Crystal	Space group	Case	Method	Strain energy Es [meV per atom]	Average in-plane normal stress (+ tensile, − compressive) [GPa]
monoclinic Ga₄P₂SbAs	Cm, #8	biaxial ε∥ = -2.4%, (001) plane	GFN1-xTB (tight binding)	10.00	-2.831